Compound; Symmetry; Case; Method; Remark; Result
monoclinic HfO₂; -; Ta substituting for Hf adjacent to Al substituting for Hf, charge -1, spin 1/2, about C1 symmetry, nucleus: O with 1 Al at 2.10 Å, 2 Hf at 2.15 to 2.36 Å and 1 Ta at 2.23 Å, 2.23 Å from the atom with the most spin; HSE; -; "isotropic ¹⁷O hyperfine coupling a 0.49 MHz; axial ¹⁷O hyperfine coupling b (A∥ = a + 2b) -3.51 MHz; quadrupole coupling eQVzz/h of ¹⁷O 1.66 MHz; field-gradient asymmetry η 0.86; net spin on the atom (in its Voronoi cell) 0.031 electrons; net p spin on the atom (in its PAW sphere) 0.006 electrons"
HfZrO₄; Pc; Ta substituting for Hf adjacent to Mg substituting for Hf, polar orthorhombic phase, Hf and Zr in alternate (001) planes, charge 0, spin 1/2, about C1 symmetry, nucleus: O with 1 Mg at 2.10 Å, 1 Hf at 2.27 Å and 1 Zr at 2.28 Å, with the most spin; r2SCAN on HSE06 geometries; in a test radical the isotropic part was over 25% off the all-electron value; "isotropic ¹⁷O hyperfine coupling a -96.5 MHz; axial ¹⁷O hyperfine coupling b (A∥ = a + 2b) -120 MHz"
α-Al₂O₃; -; Y substituting for Al adjacent to Cl substituting for O, charge 0, spin 1/2, about C1 symmetry, nucleus: O with 3 Al at 1.80 to 1.91 Å and 1 Y at 2.16 Å, 2.16 Å from the atom with the most spin; DD-PBE0 on HSE06 geometries; this charge is never the stable one; "isotropic ¹⁷O hyperfine coupling a -2.49 MHz; axial ¹⁷O hyperfine coupling b (A∥ = a + 2b) -4.58 MHz; net spin on the atom (in its Voronoi cell) 0.056 electrons"
monoclinic ZrO2; P21/c; Ag on Zr's site, charge +2, spin 1/2, about C1 symmetry, nucleus: O with 4 Zr at 2.16 to 2.28 Å, 2.54 Å from the atom with the most spin; PBEsol on HSE06 geometries; a lower, rearranged state exists; "isotropic ¹⁷O hyperfine coupling a -4.97 MHz; axial ¹⁷O hyperfine coupling b (A∥ = a + 2b) -6.29 MHz; quadrupole coupling eQVzz/h of ¹⁷O -0.49 MHz; net spin on the atom (in its Voronoi cell) 0.038 electrons"